We ran r²SCAN on the 36 Ga atoms in amorphous Ga-Zn oxide (Ga:Zn = 1:1) (defect-free, quenched sample 8) (remark: not checked against measurements; a learned potential made the glass) and found that its standard deviation of the initial-state Ga 1s core-level shift across atoms is 0.31 eV, its minimum initial-state Ga 1s binding energy shift relative to the mean is -0.58 eV and its largest upward shift of the Ga 1s core-level binding energy from its site-averaged value (initial-state model) is 0.81 eV.
We ran r²SCAN on the 8 Ga atoms in amorphous multicomponent oxide with In, Ga and Zn cations in a mole ratio of 5:1:3 (defect-free, quenched sample 6) (remark: not checked against measurements; a learned potential made the glass) and found that its standard deviation of the initial-state Ga 1s core-level shift across atoms is 0.20 eV, its minimum initial-state Ga 1s binding energy shift relative to the mean is -0.26 eV and its largest upward shift of the Ga 1s core-level binding energy from its site-averaged value (initial-state model) is 0.31 eV.